| Crystal | Space group | System | experiment | Functional | Remark | Surface energy [J/m²] |
|---|---|---|---|---|---|---|
| Pd8Au3 | C2/m | (001) surface, 9.7 Å film | - | MACE-MPA-0 (machine-learned potential) | - | 1.43 |
| SrMgPd2 | R-3m | (11-20) surface, 9.0 Å film | - | PBEsol | - | 0.96 |
| zinc-blende ZnPo (110) surface | - | 20.0 Å slab | - | r²SCAN | - | 0.24 |
| CoCu8 (001) surface | No. 139 | 7.1 Å slab | - | r2SCAN+rVV10 | doubtful: it includes the strain energy of another functional's geometry | 2.10 |
| Sc4ZrPd5 (110) surface | No. 123 | 4.6 Å slab | - | MACE-MPA-0 (machine-learned potential) | - | 1.08 |
| fcc metallic silver (311) surface | - | 7.3 Å slab | Ag (Fm-3m): mean surface energy = 1.086 J/m² | PBEsol | - | 1.17 |
| LaNiAs2 (100) surface | No. 129 | 7.9 Å slab | - | HSE06 | doubtful: it includes the strain energy of another functional's geometry | 0.84 |
| Zr8Au (001) surface | No. 139 | 8.4 Å slab | - | HSEsol | doubtful: it includes the strain energy of another functional's geometry | 1.59 |
| TaNi2Al5 | I4/mmm | (100) surface, 5.9 Å film | - | HSE06 | doubtful: it includes the strain energy of another functional's geometry | 1.88 |
| ScAuCuGa | F-43m | (110) surface, 11.2 Å film | - | HSE06 | doubtful: it includes the strain energy of another functional's geometry | 1.25 |
| Rb2TeSe2 (110) surface | No. 36 | 12.7 Å slab | - | MS0 | doubtful: it includes the strain energy of another functional's geometry | 0.18 |
| TiV2Ru (110) surface | No. 216 | 8.5 Å slab | - | HSE06 | doubtful: it includes the strain energy of another functional's geometry | 2.60 |